Simulation summary

FeNiB2 (Amm2) by PET-OMat-S (machine-learned potential) => V/N 8.0 Å3/atom